| crystal | symmetry | system | functional | remark | result |
|---|---|---|---|---|---|
| bilayer of H-MoSeTe (Se-Mo-Te from the bottom) on H-MoSeTe (Te-Mo-Se from the bottom) in AbA AcA stacking | - | sites lettered from the bottom, anions in capitals | rev-vdW-DF2 | not checked against measurements; sensitive to the choice of valence shells | ΔE_tot w.r.t. AbA BaB stacking 82.21 meV per unit cell; vertical separation between the closest atomic planes of neighboring layers 3.724 Å |
| amorphous Ga-Zn oxide (Ga:Zn = 2:1) | - | O atom (bonded to 3 Ga and 1 Zn at 1.89 to 2.08 Å), defect-free, quenched sample 5 | LAK on r2SCAN geometries | such values missed their lab check; a learned potential made the glass | ¹⁷O C_Q -1.59 MHz |
| Y-substituted SrZrO3 perovskite (2 Y replacing Zr, 1 O vacancy, 8-f.u. cell) | - | lowest arrangement found, stress-free, space group Pm | r2SCAN+rVV10 | not checked against measurements | calculated energy band gap 3.1 eV |
| hydroxylated m-ZrO2(001) with 7.5 bridging OH per nm² | - | etch step HCl(g) → Cl (on 1 Zr) + H (on 1 O) (HCl splitting its H-Cl bond, starting over Zr and O), 1.07 nm² cell | r2SCAN+rVV10 | not checked against measurements | ΔE (separated reactants → product) -1.53 eV |
| GaAs | F-43m | Au on Ga's site at the Ga core of the 90° Shockley partial, Burgers vector 1/6⟨112⟩, line along ⟨110⟩, glide plane (111), core structure: glide set, with the double-period reconstruction, one defect per 16.0 Å of line | HSE06 on r2SCAN geometries | the same calculation in r2SCAN missed its lab check in Si | E_b to the dislocation (E_b > 0 attractive), E_F at midgap, q_core = 0, q_bulk = -1 1.42 eV; defect–dislocation binding energy for q = 0, positive for attraction 1.74 eV |
| SiI2N(C(CH3)(NCH(CH3)2))(CH(CH3)2) adsorbed on Co/Si-terminated CoSi2(110) | - | - | optB88-vdW//rev-vdW-DF2 | the same calculation in rev-vdW-DF2 missed its lab check | ΔE_f (references: CH4(g), NH3(g), SiH4(g), HI(g), H2(g)) 2.47 eV |
| non-crystalline In-Ga oxide of metal composition In:Ga = 2:1 | - | Ga atom (bonded to 5 O at 1.86 to 2.01 Å), defect-free, quenched sample 4 | LAK on r2SCAN geometries | such values missed their lab check; a learned potential made the glass | ⁷¹Ga NMR quadrupolar coupling parameter C_Q -16.0 MHz |
| wurtzite gallium(III) nitride | - | antisite N on the Ga sublattice (N_{Ga}), charge +3, Cs symmetry, local vibrational mode: the 5th highest of 6, mostly of atoms other than the defect's N, in a phonon gap | DFT (r2SCAN) | - | fraction of the mode's kinetic energy on an N atom 1.40 Å from the defect N (larger fraction of 2 such atoms) 0.53; fractional contribution to the mode kinetic energy from the lesser contributor of 2 nitrogen atoms 1.40 Å from the defect's nitrogen 0.34; fraction of the mode's kinetic energy on one N atom 1.31 Å from the defect N atom 0.04 |
| HF2⁻ attack on a GeH2F-SiH3 cluster representing SiGe with Ge–Si bond rupture in aqueous medium | - | 3 further explicit waters, etchant at 1 mol/L, associative path | ωB97M-V/SMD//B3LYP-D4 | this method missed its lab check; no saddle was found, so a constrained structure stands in for it | electronic energy change from the isolated reactants to the first TS (germanium–fluorine bond formation and hydrogen transfer) -19.2 kJ mol⁻¹; electronic energy change from the isolated reactants to transition state 2 (Ge-Si bond dissociation) 105.0 kJ mol⁻¹ |
| hydroxylated (101) face of α-cristobalite SiO2 with 4.9 OH nm⁻² present as single silanols | - | band of the symmetric C-H stretch of CH3 bonded to C (one mode per cell) at the reacting site after the step Hf-O-H* + ZnEt2 → Hf-O-ZnEt* + C2H6 (earlier: HfCl4 binds at O-H and loses Cl as HCl, then H2O replaces the grafted group's Cl with OH, releasing HCl (three times)), 1.6 nm² cell | DFT-PBEsol | not checked against measurements; another conformer than in r2SCAN+rVV10; the product may have lower forms | absolute IR intensity A per cell (E-field perpendicular to the surface) 0.6 km/mol |
| Mo | Im-3m | ordered alloy with Ge on 1 of 16 Mo sites, neutral Mo15Ge cell of symmetry Pm-3m, in tension along [100], other stresses relaxed | DFT (r2SCAN) | - | energy relative to the unstrained structure at 1% tensile strain 1.6 meV/atom; energy relative to the unstrained structure at 2.5% tensile strain 9.8 meV/atom; energy relative to the unstrained structure at 5% tensile strain 37.0 meV/atom; energy relative to the unstrained structure at 7.5% tensile strain 78.0 meV/atom; energy relative to the unstrained structure at 10% tensile strain 128.8 meV/atom; energy relative to the unstrained structure at 12.5% tensile strain 185.3 meV/atom |
| w-aluminium nitride | - | Hf–vacancy defect pair (Hf_{Al}–V_{N}), charge -1, spin 1/2, about C1 symmetry, nucleus: Hf with 4 N at 2.09 to 2.93 Å, part of the defect and with the most spin | DD-PBE0 on HSE06 geometries | - | atomic spin population (Voronoi partitioning) 0.330 electrons |
| TS of the protolysis WBr5(g) + HN(CH3)2(g) → W(N(CH3)2)Br4(g) + HBr(g) | - | doublet path | ωB97X-D3(BJ) | - | distance between the H and Br atoms of the bond being made 1.54 Å; Mayer bond order between the bond-forming H and Br atoms 0.72 |
| a-InGaZnO4 with 6.9 OH/nm² | - | reaction O-H* + O-WCl4* → (O)2WCl3* + HCl (later ligand exchange; following O-H* + WCl5 → O-WCl4* + HCl; the grafted W is bonded to one O and one OH of the surface), 1.16 nm² cell | HSE06-D3(BJ)//r2SCAN+rVV10 | r2SCAN+rVV10 missed its lab check on barriers; charge probably enters the slab's conduction band, so it's sensitive to the k-mesh and method; its electronic state is in doubt; may be largely strain; one patch of a glass that a learned potential made; other bonds change too; the reference surface relaxed to a lower form; the saddle covers only part of the step; the starting fragment isn't quite the equation's | overall activation energy, largest rise from any state to a later one, with desorption included 1.88 eV |
| SiCl2F2(ads) → SiCl2F(ads) + F(ads) on NiSi(010) (Ni/Si termination, b < a < c) | - | - | harmonic transition-state theory on optB88-vdW//rev-vdW-DF2 | the same calculation in rev-vdW-DF2 missed its lab check on barriers; the path may rise further; only an estimate, as no saddle converged | base-10 logarithm of the forward reaction rate constant in s⁻¹ at 200 °C 3.5; base-10 logarithm of the forward reaction rate constant in s⁻¹ at 300 °C 5.0; base-10 logarithm of the forward reaction rate constant in s⁻¹ at 400 °C 6.0; common logarithm of the rate constant of the back reaction in s⁻¹ per site, at 300 °C and unit coverages -2.6; log10 of the reactive sticking coefficient at 300 °C -7.8 |
| 3C-carborundum | No. 216 | substitutional Pt on the Si site (Pt_{Si}), net spin 1 μB at charge +1 and 2 μB at charge 0 | hybrid DFT (HSE06) | the spin is unsure; from an extrapolated curve; such barriers missed their lab check, and real ones can be far lower | ΔE_b for electron capture, q = +1 (classical, from potential energy curves along the configuration coordinate) 0.39 eV; classical hole-capture energy barrier from the crossing of the configuration-coordinate curves, initial charge 0 0.87 eV |